Compound	Case	Method	Remark	Result
a free-standing (100) film of 6 cation layers cut from antipolar orthorhombic (Pbca) Hf0.5Zr0.5O2	indexed on a 10.0 × 5.2 × 5.1 Å cell, Hf and Zr in alternate planes, at +1.5% biaxial strain, bare	r2SCAN+rVV10	not checked against measurements	surface energy per unit area (mean of both faces, relative to the equally strained crystal) 2.13 J/m^2; energy above the unstrained bulk P21/c phase 648.1 meV per cation; energy of the equally strained parent crystal relative to the unstrained bulk monoclinic (P21/c) phase 41.4 meV per cation; size of the vacuum-level shift from one face to the other 0.00 eV
free-standing (110) slab of monoclinic (P21/c) HfO₂ with 8 cation layers	with 1 adsorbed H₂O per face in a 38 Å² surface unit cell	one-shot HSE06 on r2SCAN+rVV10 orbitals and geometries	the same calculation in r2SCAN+rVV10 missed its lab check	surface energy per unit area (mean of both faces, relative to the crystal and free H2O at 0 K) 0.74 J/m^2; reaction energy per H₂O taken up by the bare film (negative if exothermic) -1.832 eV
a free-standing (210) film of 5 cation layers cut from antipolar orthorhombic (Pbca) ZrO2	indexed on a 10.1 × 5.3 × 5.1 Å cell, bare	LDA on r2SCAN+rVV10 geometries	not checked against measurements	surface energy per unit area (mean of both faces) 1.86 J/m^2; total energy relative to the bulk m-phase (P21/c) 884.6 meV per cation; E(parent bulk) − E(monoclinic P21/c bulk) 26.4 meV per cation; size of the vacuum-level shift from one face to the other 0.10 eV